{"compound": "O-modified Al(111) (21.8 O nm⁻² added to the bare surface)", "system": "recoil ejection of AlO from the surface, collective kick of the AlO unit (shared ligands in) along the surface normal, outward, 4 Al–Al, 3 Al–O and 2 O–Al bonds to the surface, Al at −0.66 Å relative to the highest atom, 0.83 nm² cell, 0 K, one 15.28 eV trajectory", "method": "r2SCAN molecular dynamics", "kinetic energy of AlO along the surface normal at t = 66.61 fs [eV]": 2.21, "kinetic energy of AlO along the surface normal at t = 83.74 fs [eV]": 1.67, "kinetic energy of AlO along the surface normal at t = 102.73 fs [eV]": 1.41}